Simulation summary

formula & space group & method & remark & E$_{mix}$ (ref. SrTiO$_3$ and BaTiO$_3$, both I4/mcm) [meV atom⁻¹] \\
\hline
BST50 (BaSrTi$_2$O$_6$) & Fm-3m & DFT-LDA & doubtful: it includes the strain energy of another functional's geometry & 7.948 \\